{"compound": "CuCdO2", "space_group": "I4/mcm", "method": "r2SCAN+U", "magnetic moment [μB per atom]": 0.00}
{"compound": "BaAu2GeS4", "space_group": "Pban, #50", "method": "r²SCAN", "shear modulus [GPa]": 13, "Young's modulus [GPa]": 35}
{"compound": "Mg3MnScN4", "space_group": "P21/m, #11", "method": "r²SCAN", "largest atomic moment [μB]": 2.84, "magnetisation [T]": 0.00, "size of the spin polarisation at Fermi level [%]": 0.00, "lead of parallel spins over the best other order [meV per magnetic atom]": -411}
{"compound": "Fe2ZrS7", "space_group": "Cm", "method": "r2SCAN+rVV10", "largest atomic moment [μB]": 3.42, "magnetisation [T]": 0.01, "size of the spin polarisation at Fermi level [%]": 5}
{"compound": "BaZnO", "space_group": "Cmcm", "method": "PET-MAD, harmonic, on a structure that the potential relaxed and DFT didn't", "lowest optical phonon at Γ (negative if imaginary) by a learned potential [cm⁻¹]": 19, "highest phonon at Γ without the LO shift by a learned potential [cm⁻¹]": 480, "lowest phonon among the waves that double the cell (negative if imaginary) by a learned potential [cm⁻¹]": 10, "most imaginary phonon (negative, or 0 if there is none) by a learned potential [cm⁻¹]": 0, "top of the phonon spectrum by a learned potential [cm⁻¹]": 480, "mean phonon frequency by a learned potential [cm⁻¹]": 149}
{"compound": "Cs3OsO6", "space_group": "P63/mmc, #194", "method": "HSE06", "calculated least direct gap [eV]": 2.47}
{"compound": "Ag2InAs", "space_group": "P63/mmc, #194", "method": "r2SCAN+rVV10", "density [g/cm³]": 7.75, "energy above competing phases [meV/atom]": 300, "cohesive energy [eV/atom]": 2.89, "states at Fermi level [per eV per atom]": 0.32}
{"compound": "NiZr2O5", "space_group": "P-1, #2", "method": "r2SCAN+U", "volume [Å³ per atom]": 11.2}
{"compound": "Fe2CoNi", "space_group": "P4/mmm", "system": "(110) surface", "method": "r²SCAN", "surface energy [J/m²]": 2.12}
{"compound": "Cu5InO4", "space_group": "P-1, #2", "method": "r²SCAN", "volume [Å³ per atom]": 12.9}
{"compound": "NaTa3O5F", "space_group": "Immm, #71", "method": "r²SCAN", "volume [Å³ per atom]": 11.8}
{"compound": "Sr3BiO5", "space_group": "P4/mmm, #123", "method": "r²SCAN", "formation energy [eV per atom]": -2.23}
{"compound": "Ta3Ni2Ga", "space_group": "C2/m, #12", "method": "r²SCAN", "formation energy [eV per atom]": -0.33}
{"compound": "MgAl2Se4", "space_group": "I-4, #82", "method": "AFQMC on cohesion (against r2SCAN+rVV10)", "correction by AFQMC to the cohesive energy [eV per atom]": -0.07}
{"compound": "CuAuCrO5", "space_group": "Cmme, #67", "method": "r2SCAN+U", "magnetic moment [μB per atom]": 0.00}
{"compound": "Zr4TaB2", "space_group": "Pmmn, #59", "method": "r²SCAN", "volume [Å³ per atom]": 17.1}